First-principles data

H2 adsorbed on surface-methylated a-SiO₂ mimicking SiOCH (per nm²: 2.8 Si-CH₃, 1.4 OH) with O-MoOF₃* grafted by reaction of MoOF₄ at O-H* (byproduct HF) (simulation cell cross-section 1.45 nm²) was studied in r2SCAN+rVV10 (remark: one patch of a glass that a learned potential made; the reference surface relaxed to a lower form; the slab may have a lower form), where its change in the cell's dipole moment on adsorption (positive if its positive end points outward) equals -0.13 e Å, its ΔE_ZPE of adsorption equals 0.09 eV and its harmonic adsorption entropy at 250 °C and 1 bar equals -92 J/(mol K). H2O adsorbed on a full inhibitor layer of trichloro(propyl)silane (bound by Si(nPr)Cl3 + H* → SiC3H7Cl2* + HCl; 2.5 per nm²) on amorphous HfO₂ surface bearing 6.7 OH groups per nm² (simulation cell cross-section 1.19 nm²) was studied in r2SCAN+rVV10 (remark: one patch of a glass that a learned potential made), where its change in the cell's dipole moment on adsorption (positive if its positive end points outward) equals 0.13 e Å, its ΔE_ZPE of adsorption equals 0.10 eV and its harmonic adsorption entropy at 250 °C and 1 bar equals -142 J/(mol K). Within r2SCAN+rVV10, tris(acetylacetonato)ruthenium adsorbed on amorphous Si₃N₄ with 4.3×10¹⁴ cm⁻² NH₂ and 4.3×10¹⁴ cm⁻² NH (simulation cell cross-section 2.33 nm²) (remark: one patch of a glass that a learned potential made; the slab has a lower form) is found to have a change in the cell's dipole moment on adsorption (positive if its positive end points outward) of -0.03 e Å, a ΔE_ZPE of adsorption of 0.05 eV and a harmonic adsorption entropy at 250 °C and 1 bar of -239 J/(mol K). P-toluidine adsorbed on bare Cu(111) (0.88 nm² cell) was studied in r2SCAN+rVV10, where its change in the cell's dipole moment on adsorption (positive if its positive end points outward) equals 0.65 e Å, its work-function shift on adsorption equals -1.33 eV, its ΔE_ZPE of adsorption equals 0.03 eV and its harmonic adsorption entropy at 250 °C and 1 bar equals -185 J/(mol K). Within r2SCAN+rVV10, dicarbonyl(cyclopentadienyl)(ethyl)ruthenium adsorbed on bare Ru(0001) (1.01 nm² cell) is found to have a change in the cell's dipole moment on adsorption (positive if its positive end points outward) of 0.64 e Å, a work-function shift on adsorption of -1.17 eV, a ΔE_ZPE of adsorption of -0.05 eV and a harmonic adsorption entropy at 250 °C and 1 bar of -228 J/(mol K). Within r2SCAN+rVV10, tetrakis(dimethylamido)molybdenum adsorbed on pristine W(110) (simulation cell cross-section 1.13 nm²) (remark: a lower, reacted state exists; the adsorbed molecule has a nearly broken bond) is found to have a change in the cell's dipole moment on adsorption (positive if its positive end points outward) of 1.21 e Å, a work-function shift on adsorption of -1.95 eV, a ΔE_ZPE of adsorption of 0.08 eV and a harmonic adsorption entropy at 250 °C and 1 bar of -288 J/(mol K). Bis(ethylcyclopentadienyl)ruthenium adsorbed on bare amorphous Al2O3 (1.11 nm² cell) was studied in r2SCAN+rVV10 (remark: includes a rearrangement of the surface; one patch of a glass that a learned potential made), where its change in the cell's dipole moment on adsorption (positive if its positive end points outward) equals 1.30 e Å, its ΔE_ZPE of adsorption equals 0.05 eV and its harmonic adsorption entropy at 250 °C and 1 bar equals -201 J/(mol K). Within r2SCAN+rVV10, ethanol adsorbed on O-terminated TiN(111) with 1 ML O on the sites of the next N layer and H on 1/3 of the O atoms (simulation cell cross-section 0.93 nm²) is found to have a change in the cell's dipole moment on adsorption (positive if its positive end points outward) of -0.01 e Å, a work-function shift on adsorption of 0.01 eV, a ΔE_ZPE of adsorption of 0.05 eV and a harmonic adsorption entropy at 250 °C and 1 bar of -161 J/(mol K).